Computed values

PBEsol on HSE06 geometries gives the Ni$_\text{C}$ defect in C [Fd$\bar{3}$m, #227] (charge -1, spin 3/2, about Td symmetry, nucleus: C with 4 C at 1.50 to 1.55 Å, 2.56 Å from the atom with the most spin, mean of 12 alike) an isotropic ¹³C hyperfine coupling constant of -0.29 MHz, a ¹³C anisotropic hyperfine parameter b (A∥ = a + 2b) of 0.88 MHz and a local spin population from Voronoi analysis of 0.017 electrons.
r²SCAN on HSE06 geometries gives the V$_\text{Si}$-C$_\text{Si}$ complex in 3C-SiC [F$\bar{4}$3m, #216] (3C polytype, charge -1, spin 3/2, about Cs symmetry, nucleus: C with 4 C at 1.57 to 1.67 Å, part of the defect, 1.57 Å from the atom with the most spin) (remark: in a test radical the isotropic part was over 25% off the all-electron value) an isotropic ¹³C hyperfine coupling constant of -8.03 MHz and a ¹³C anisotropic hyperfine parameter b (A∥ = a + 2b) of 0.36 MHz.
DD-PBE0 on HSE06 geometries gives the Mg$_\text{Al}$-C$_\text{Al}$ complex in corundum (Al$_2$O$_3$) (charge +1, spin 1/2, about C1 symmetry, nucleus: C with 3 O at 1.29 to 1.30 Å, part of the defect, 2.85 Å from the atom with the most spin) an isotropic ¹³C hyperfine coupling constant of -0.07 MHz, a ¹³C anisotropic hyperfine parameter b (A∥ = a + 2b) of 0.86 MHz and a local spin population from Voronoi analysis of 0.000 electrons.
r²SCAN on HSE06 geometries predicts that the P$_\text{Si}$-C$_\text{N}$ complex in Si$_2$N$_2$O [Cmc2$_1$, #36] (charge +1, spin 1/2, about C1 symmetry, nucleus: C with 1 P at 1.73 Å and 2 Si at 1.83 to 1.84 Å, part of the defect and with the most spin) (remark: in a test radical the isotropic part was over 25% off the all-electron value) has an isotropic ¹³C hyperfine coupling constant of 118 MHz and a ¹³C anisotropic hyperfine parameter b (A∥ = a + 2b) of 68.3 MHz.
HSE06 hybrid DFT predicts that the V$_\text{O}$-C$_\text{O}$ complex in ferroelectric orthorhombic HfO$_2$ (charge +1, spin 1/2, on the O site with 4 Hf at a mean 2.18 Å and the O site with 4 Hf at a mean 2.18 Å, about C1 symmetry, nucleus: C with 4 Hf at 2.15 to 2.44 Å, part of the defect and with the most spin) (remark: this charge is never the stable one; the electron may be partly the host's own) has an isotropic ¹³C hyperfine coupling constant of 39.5 MHz, a ¹³C anisotropic hyperfine parameter b (A∥ = a + 2b) of 57.8 MHz, a local spin population from Voronoi analysis of 0.694 electrons, an integrated s spin density inside the atomic PAW sphere of 0.017 electrons and an integrated p spin density inside the atomic PAW sphere of 0.338 electrons.
r²SCAN on HSE06 geometries predicts that the H$_\text{i}$-C$_\text{Ge}$ complex in diamond-cubic Ge (at the measured lattice, charge 0, spin 1/2, about C3v symmetry, nucleus: C with 1 H at 1.11 Å and 3 Ge at 2.05 to 2.06 Å, part of the defect, 3.28 Å from the atom with the most spin) (remark: in a test radical the isotropic part was over 25% off the all-electron value) has an isotropic ¹³C hyperfine coupling constant of 91.1 MHz and a ¹³C anisotropic hyperfine parameter b (A∥ = a + 2b) of 7.71 MHz.